{"formula": "orthorhombic BaAu2Te2", "sg": "Pnma", "xc": "r²SCAN+rVV10", "me* [m_0]": 0.17}
{"formula": "tetragonal Sr2MgGeN", "sg": "P4/mmm", "xc": "r²SCAN", "modulus of the magnesium nuclear quadrupole coupling e²Qq/h [MHz]": 33.0, "Mg NQR frequency ν_NQR (highest line) [MHz]": 9.91, "electric field gradient (EFG) Vzz at germanium nuclei [×10²¹ V/m²]": 15.7, "EFG asymmetry parameter η at the Ge site": 0.00, "modulus of the germanium nuclear quadrupole coupling e²Qq/h [MHz]": 74.4, "Ge NQR frequency ν_NQR (highest line) [MHz]": 12.4}